At the r2SCAN with spin–orbit coupling level, orthorhombic CuNaSSe2Zr (Cmcm, orthorhombic) shows a r2SCAN gap with the coupling of 0.52 eV.
According to r2SCAN with spin–orbit coupling, RbNbBr3Cl3 (R3m) has a r2SCAN gap with the coupling of 1.62 eV.